DFT results

orthorhombic BiY3O4SeS [Amm2] was studied in DFT (PBEsol), where its average distance from S to its 20 nearest neighbors equals 3.452 Å.